With r²SCAN+rVV10, we obtain for Ga2InTe3 in #12 an exfoliation energy (E_exf) of 14.3 meV/Å^2, an E_exf per atom of 59 meV per atom, an ionisation energy I of the free-standing layer of 5.24 eV and a depth of the monolayer conduction band minimum below the vacuum level of 3.61 eV.

With r²SCAN+rVV10, we obtain for HfSbTe4 in #12 an exfoliation energy (E_exf) of 19.5 meV/Å^2, an E_exf per atom of 95 meV per atom, a N(EF) of the monolayer of 0.43 per eV per atom, a monolayer WF of 5.35 eV and an overall nucleus-to-nucleus thickness of the 2D sheet of 3.52 Å.

Calculations on Ag3Rb2Cl8 in #123 with r²SCAN+rVV10 yield an exfoliation energy (E_exf) of 12.3 meV/Å^2, an E_exf per atom of 23 meV per atom, an exfoliation energy E_exf referenced to a more stable stacking sequence of 30.4 meV/Å^2, a N(EF) of the monolayer of 0.21 per eV per atom and a monolayer WF of 6.75 eV.

Calculations on Sn3S2Cl2 in #12 with r²SCAN+rVV10 yield an exfoliation energy (E_exf) of 23.4 meV/Å^2, an E_exf per atom of 118 meV per atom and an exfoliation energy of the unrelaxed monolayer of 28.6 meV/Å^2.

With r²SCAN+rVV10, we obtain for NpSe2Br2 in C2/m an exfoliation energy (E_exf) of 13.7 meV/Å^2, an E_exf per atom of 65 meV per atom and an ionisation energy I of the free-standing layer of 6.22 eV.

Calculations on GaLiCs2P2 in #72 with r²SCAN+rVV10 (remark: The free layer's ionisation energy lies outside the usual range, so it may be wrong) yield an exfoliation energy (E_exf) of 19.7 meV/Å^2, an E_exf per atom of 64 meV per atom, an ionisation energy I of the free-standing layer of 1.32 eV, a depth of the monolayer conduction band minimum below the vacuum level of 0.94 eV and an overall nucleus-to-nucleus thickness of the 2D sheet of 5.82 Å.

With r²SCAN+rVV10, we obtain for ThLi2Br6 in #162 an exfoliation energy (E_exf) of 11.0 meV/Å^2, an E_exf per atom of 51 meV per atom and an ionisation energy I of the free-standing layer of 7.87 eV.

Calculations on neodymium tribromide in #63 with r²SCAN+rVV10 (remark: 4f levels left out) yield an exfoliation energy (E_exf) of 15.1 meV/Å^2, an E_exf per atom of 71 meV per atom, an ionisation energy I of the free-standing layer of 7.21 eV, a depth of the monolayer conduction band minimum below the vacuum level of 3.81 eV and an overall nucleus-to-nucleus thickness of the 2D sheet of 4.37 Å.

Calculations on CrSnSe4 in C2/m with r²SCAN+rVV10 yield an exfoliation energy (E_exf) of 20.8 meV/Å^2, an E_exf per atom of 83 meV per atom, an exfoliation energy E_exf referenced to a more stable stacking sequence of 21.8 meV/Å^2, a N(EF) of the monolayer of 0.42 per eV per atom and a monolayer WF of 6.23 eV.

Calculations on Pu3Br7F in Cm with r²SCAN+rVV10 yield an exfoliation energy (E_exf) of 9.3 meV/Å^2, an E_exf per atom of 51 meV per atom, an exfoliation energy E_exf referenced to a more stable stacking sequence of 10.9 meV/Å^2 and a ΔV_vac across the monolayer of 0.23 eV.

Calculations on IrNiSr6 in #12 with r²SCAN+rVV10 yield an exfoliation energy (E_exf) of 40.2 meV/Å^2, an E_exf per atom of 258 meV per atom, a N(EF) of the monolayer of 0.33 per eV per atom, a monolayer WF of 2.49 eV and an overall nucleus-to-nucleus thickness of the 2D sheet of 3.90 Å.

Calculations on C10H8Cl2Cu2N2 in #14 with r²SCAN+rVV10 yield an exfoliation energy (E_exf) of 19.1 meV/Å^2, an E_exf per atom of 37 meV per atom, an ionisation energy I of the free-standing layer of 3.82 eV and a depth of the monolayer conduction band minimum below the vacuum level of 3.21 eV.

Calculations on IrSBr in #59 with r²SCAN+rVV10 yield an exfoliation energy (E_exf) of 17.3 meV/Å^2, an E_exf per atom of 48 meV per atom and an ionisation energy I of the free-standing layer of 5.54 eV.

With r²SCAN+rVV10, we obtain for indium sesquiselenide in #164 an exfoliation energy (E_exf) of 15.8 meV/Å^2, an E_exf per atom of 43 meV per atom, an exfoliation energy E_exf referenced to a more stable stacking sequence of 17.8 meV/Å^2 and an ionisation energy I of the free-standing layer of 6.54 eV.

Calculations on RhLaCa in #166 with r²SCAN+rVV10 yield an exfoliation energy (E_exf) of 43.1 meV/Å^2, an E_exf per atom of 106 meV per atom, an exfoliation energy E_exf referenced to a more stable stacking sequence of 46.4 meV/Å^2, a N(EF) of the monolayer of 0.73 per eV per atom and a monolayer WF of 2.57 eV.

With r²SCAN+rVV10, we obtain for LuSI in #59 an exfoliation energy (E_exf) of 12.3 meV/Å^2, an E_exf per atom of 44 meV per atom, an ionisation energy I of the free-standing layer of 6.71 eV and a depth of the monolayer conduction band minimum below the vacuum level of 3.69 eV.

With r²SCAN+rVV10, we obtain for Li2SnB2O6 in #147 an exfoliation energy (E_exf) of 16.2 meV/Å^2, an E_exf per atom of 30 meV per atom and an exfoliation energy E_exf referenced to a more stable stacking sequence of 39.5 meV/Å^2.

Calculations on NbTa2Te6 in #12 with r²SCAN+rVV10 yield an exfoliation energy (E_exf) of 27.1 meV/Å^2, an E_exf per atom of 107 meV per atom, a N(EF) of the monolayer of 0.52 per eV per atom, a monolayer WF of 4.97 eV and an overall nucleus-to-nucleus thickness of the 2D sheet of 3.95 Å.

Calculations on Ti3Se2 in #139 with r²SCAN+rVV10 yield an exfoliation energy (E_exf) of 27.6 meV/Å^2, an E_exf per atom of 62 meV per atom, a N(EF) of the monolayer of 0.38 per eV per atom, a monolayer WF of 4.31 eV and an overall nucleus-to-nucleus thickness of the 2D sheet of 5.29 Å.

With r²SCAN+rVV10, we obtain for ScTeBr in #59 an exfoliation energy (E_exf) of 14.3 meV/Å^2, an E_exf per atom of 55 meV per atom and an ionisation energy I of the free-standing layer of 5.37 eV.

Calculations on Pt2AsTe in #160 with r²SCAN+rVV10 yield an exfoliation energy (E_exf) of 45.8 meV/Å^2, an E_exf per atom of 147 meV per atom, a N(EF) of the monolayer of 0.45 per eV per atom, a ΔV_vac across the monolayer of 0.02 eV and an overall nucleus-to-nucleus thickness of the 2D sheet of 3.74 Å.

With r²SCAN+rVV10, we obtain for RuBaP in #129 an exfoliation energy (E_exf) of 43.1 meV/Å^2, an E_exf per atom of 117 meV per atom, a N(EF) of the monolayer of 0.51 per eV per atom, a monolayer WF of 2.96 eV and a single-layer total magnetization of 0.64 μB per formula unit.

Calculations on V2Se3 in C2/m with r²SCAN+rVV10 yield an exfoliation energy (E_exf) of 21.1 meV/Å^2, an E_exf per atom of 65 meV per atom, an ionisation energy I of the free-standing layer of 5.54 eV, a depth of the monolayer conduction band minimum below the vacuum level of 5.11 eV and an overall nucleus-to-nucleus thickness of the 2D sheet of 4.29 Å.

With r²SCAN+rVV10, we obtain for Ta2FeS4 in #164 an exfoliation energy (E_exf) of 26.6 meV/Å^2, an E_exf per atom of 36 meV per atom, a N(EF) of the monolayer of 0.30 per eV per atom, a monolayer WF of 5.83 eV and a single-layer total magnetization of 3.34 μB per formula unit.

With r²SCAN+U+rVV10, we obtain for VCd3Cl8 in #166 an exfoliation energy (E_exf) of 12.3 meV/Å^2, an E_exf per atom of 51 meV per atom, an ionisation energy I of the free-standing layer of 6.29 eV and a depth of the monolayer conduction band minimum below the vacuum level of 3.50 eV.

With r²SCAN+rVV10, we obtain for CrLaC in #129 an exfoliation energy (E_exf) of 98.8 meV/Å^2, an E_exf per atom of 189 meV per atom, an exfoliation energy E_exf referenced to a more stable stacking sequence of 104.0 meV/Å^2, a N(EF) of the monolayer of 1.07 per eV per atom and a monolayer WF of 3.65 eV.

Calculations on PuNaBr4 in #12 with r²SCAN+rVV10 yield an exfoliation energy (E_exf) of 9.9 meV/Å^2, an E_exf per atom of 52 meV per atom and an ionisation energy I of the free-standing layer of 6.13 eV.

With r²SCAN+rVV10, we obtain for In2SiS3 in P-1 an exfoliation energy (E_exf) of 21.5 meV/Å^2, an E_exf per atom of 92 meV per atom, an ionisation energy I of the free-standing layer of 5.40 eV and a depth of the monolayer conduction band minimum below the vacuum level of 2.89 eV.

Calculations on C3H2AgN3O2 in P21/c with r²SCAN+rVV10 yield an exfoliation energy (E_exf) of 28.2 meV/Å^2, an E_exf per atom of 27 meV per atom, an ionisation energy I of the free-standing layer of 6.46 eV and a depth of the monolayer conduction band minimum below the vacuum level of 4.79 eV.

Calculations on Mn2Br3Cl in C2/m with r²SCAN+U+rVV10 yield an exfoliation energy (E_exf) of 12.0 meV/Å^2, an E_exf per atom of 50 meV per atom, an ionisation energy I of the free-standing layer of 6.87 eV and a depth of the monolayer conduction band minimum below the vacuum level of 3.33 eV.

Calculations on C6H8KNO4 in #15 with r²SCAN+rVV10 yield an exfoliation energy (E_exf) of 13.5 meV/Å^2, an E_exf per atom of 12 meV per atom, an ionisation energy I of the free-standing layer of 5.19 eV and a depth of the monolayer conduction band minimum below the vacuum level of 1.92 eV.

Calculations on SnAgTeSe in #166 with r²SCAN+rVV10 yield an exfoliation energy (E_exf) of 22.1 meV/Å^2, an E_exf per atom of 42 meV per atom, a N(EF) of the monolayer of 0.28 per eV per atom, a monolayer WF of 5.02 eV and an overall nucleus-to-nucleus thickness of the 2D sheet of 11.01 Å.